First-principles data

According to HSEsol, CO2 [Fd-3m] has a calculated band gap of 5.8 eV.
At the PBE+D3(BJ) level, In3GaTeSe3 [P3m1] (+1.2% biaxial strain in the (0001) plane) shows a lattice constant a of 4.098 Å, a lattice constant c of 16.44 Å, a density of 5.407 g/cm³, a mean distance to the nearest neighbour of 2.665 Å, a shortest distance from Te to its first shell of neighbours of 2.688 Å and a longest distance from Te to its first shell of neighbours of 2.688 Å.
At the GGA-PBEsol level, Pb₃S₂Se [P31m, #157] shows a formation energy of -0.4 eV/atom.
At the MACE-MPA-0 (machine-learned potential) level, AlB₂ [P6/mmm, #191] (biaxial ε_∥ = -4.5%, (0001) plane) shows a lowest optical phonon at the zone centre (negative if imaginary) of 143.6 cm⁻¹.